Simulation summary

crystal; symmetry; system; method; remark; result
tetragonal WO3; P4/ncc; Zn substituting for W, 1 in 8; PBEsol; doubtful: the cell isn't fully relaxed; "net μ_spin per cell 3.952 μ_B; largest single-site spin moment (m_max) 0.875 μ_B"
In4 P3 Sb1; No. 1; point defect Sn(In) (site 1 of 8), 1 in every 16 substituted; r²SCAN+rVV10; doubtful; "net μ_spin per cell 0.335 μ_B; largest single-site spin moment (m_max) 0.051 μ_B"
Pt1 S3 Te1 Zr1; No. 156; vanadium-on-platinum substitution, 1 in every 4 substituted; r²SCAN+rVV10; -; "net μ_spin per cell 0.965 μ_B; largest single-site spin moment (m_max) 1.341 μ_B"
Cl3 Cu1 Rb1; No. 15; point defect V(Cl)⁰ (site 2 of 3), calculated in a cell of 40 atoms; r²SCAN; -; "net μ_spin per cell 7 μ_B; largest single-site spin moment (m_max) 0.577 μ_B"
N4 Ta1 Ti2 Zr1; No. 10; vanadium-on-tantalum substitution, 1 in every 4 substituted; HSE06; doubtful; net μ_spin per cell 1.867 μ_B
As3 Ga1 In2; No. 146; point defect Fe(Ga) (site 1 of 2), 1 in every 4 substituted; r²SCAN; -; "net μ_spin per cell 5 μ_B; largest single-site spin moment (m_max) 3.640 μ_B"
Na3TaS4; I-42m; Cd substituting for Na (site 1 of 2), 1 in 15; r²SCAN+D3(BJ)-ATM; -; "net μ_spin per cell 1 μ_B; largest single-site spin moment (m_max) 0.143 μ_B"
Ge1 O8 Si2 Sn1; No. 3; point defect Fe(Sn), 1 in every 4 substituted; SCAN+rVV10; -; "net μ_spin per cell 4.001 μ_B; largest single-site spin moment (m_max) 3.283 μ_B"
low quartz (SiO₂); -; point defect Na(Si), 5.56% Na substitution; r²SCAN+D3(BJ)-ATM; doubtful: the cell's symmetry or starting geometry may have kept it from a lower structure; "net μ_spin per cell 3 μ_B; largest single-site spin moment (m_max) 0.595 μ_B"
NaGaGeO4; I-4; Cd substituting for Ga, 1 in 5; DD-RSH-CAM; -; net μ_spin per cell 1 μ_B
GaAl2N3; C2/m; neutral N vacancy (site 1 of 4), 48-atom cell; r²SCAN; -; "net μ_spin per cell 1 μ_B; largest single-site spin moment (m_max) 0.124 μ_B"
Mo1 S3 Se1 V1; No. 156; point defect Vac(Mo)⁰ (next to 3 S and 3 Se), calculated in a cell of 36 atoms; HISS; -; "net μ_spin per cell 6 μ_B; largest single-site spin moment (m_max) 1.211 μ_B"
Mo1 S3 Te1 W1; No. 160; point defect V(S)⁰ (site 3 of 3), calculated in a cell of 24 atoms; r²SCAN+rVV10; -; "net μ_spin per cell 0.000 μ_B; largest single-site spin moment (m_max) 0.000 μ_B"
galena (PbS); Fm-3m; W substituting for Pb, 1 in 16; r²SCAN; doubtful: the moment doesn't fit the electron count, so bands are partly filled on this k-mesh; "net μ_spin per cell 3.334 μ_B; largest single-site spin moment (m_max) 2.040 μ_B"
Cd1 Ge1 In2 N4; No. 121; point defect V(Cd)⁰, calculated in a cell of 32 atoms; mTASK; -; "net μ_spin per cell 2 μ_B; largest single-site spin moment (m_max) 0.438 μ_B"
tetragonal zircon BiVO4; I41/amd; Ni substituting for Bi, 1 in 8; PBEsol; -; "net μ_spin per cell 3 μ_B; largest single-site spin moment (m_max) 1.779 μ_B"
Cd3 Hg2 S4 Te1; No. 44; point defect Te(Hg)⁰ (next to 4 S), calculated in a cell of 30 atoms; r²SCAN+D3(BJ); -; "net μ_spin per cell 2 μ_B; largest single-site spin moment (m_max) 0.687 μ_B"
K1 O3 Ta1; No. 65; point defect V(O)⁰ (site 3 of 3), calculated in a cell of 30 atoms; r²SCAN+D3(BJ); doubtful: the moment doesn't fit the electron count, so bands are partly filled on this k-mesh; "net μ_spin per cell 1.369 μ_B; largest single-site spin moment (m_max) 0.086 μ_B"
Ba2 In2 O5; No. 15; point defect V(In)⁰, calculated in a cell of 36 atoms; r²SCAN+D3(BJ); -; "net μ_spin per cell 3 μ_B; largest single-site spin moment (m_max) 0.744 μ_B"
La1 O4 V1; No. 14; point defect In(V), 1 in every 4 substituted; PBEsol; -; "net μ_spin per cell 2 μ_B; largest single-site spin moment (m_max) 0.774 μ_B"
O4 Si1 Ti1; No. 216; point defect Hᵢ⁰, calculated in a cell of 24 atoms; BEEF-vdW; -; "net μ_spin per cell 1 μ_B; largest single-site spin moment (m_max) 0.389 μ_B"
Ag2 As1 Na1 O4; No. 121; point defect Si(As), 1 in every 4 substituted; r²SCAN; -; "net μ_spin per cell 1 μ_B; largest single-site spin moment (m_max) 0.098 μ_B"
O8 W2 Zr1; No. 31; point defect La(Zr), 1 in every 4 substituted; r²SCAN; -; "net μ_spin per cell 1 μ_B; largest single-site spin moment (m_max) 0.228 μ_B"
lithium niobate-type MgTiO₃; -; point defect In(Ti), 1 in every 8 substituted; r²SCAN; -; "net μ_spin per cell 1 μ_B; largest single-site spin moment (m_max) 0.136 μ_B"
Br6 Mn1 Na2 Pb1; No. 146; point defect V(Br)⁰ (site 2 of 2), calculated in a cell of 30 atoms; r²SCAN; doubtful; net μ_spin per cell 16 μ_B
Sr2CrNbO6; C2/m; neutral O vacancy (5-fold site), 30-atom cell; r²SCAN; not the ground state; "net μ_spin per cell 9 μ_B; largest single-site spin moment (m_max) 2.794 μ_B"
Al1 O6 Sc3; No. 148; point defect P(O) (site 2 of 2), 1 in every 24 substituted; r²SCAN+rVV10; -; "net μ_spin per cell 1 μ_B; largest single-site spin moment (m_max) 0.452 μ_B"
Cs1 Cu1 K4 O2 Se1; No. 123; point defect As(O), 1 in every 8 substituted; PBEsol; -; "net μ_spin per cell 1 μ_B; largest single-site spin moment (m_max) 0.186 μ_B"
S4 Se2 Zr3; No. 164; point defect V(Zr)⁰ (next to 6 S), calculated in a cell of 36 atoms; mTASK; doubtful: the moment doesn't fit the electron count, so bands are partly filled on this k-mesh; "net μ_spin per cell 3.027 μ_B; largest single-site spin moment (m_max) 0.394 μ_B"
Ga2 Te5; No. 87; point defect Nb(Te) (3-fold site), 1 in every 20 substituted; r²SCAN; -; "net μ_spin per cell 1 μ_B; largest single-site spin moment (m_max) 0.669 μ_B"
cubic BP; -; point defect Pt(B), 1 in every 27 substituted; MGGAC; doubtful; "net μ_spin per cell 0.175 μ_B; largest single-site spin moment (m_max) 0.054 μ_B"
Mo1 S5 Te3 W3; No. 156; point defect Sc(W) (site 1 of 3), 1 in every 9 substituted; LAK; doubtful: the moment doesn't fit the electron count, so bands are partly filled on this k-mesh; "net μ_spin per cell 1.726 μ_B; largest single-site spin moment (m_max) 0.496 μ_B"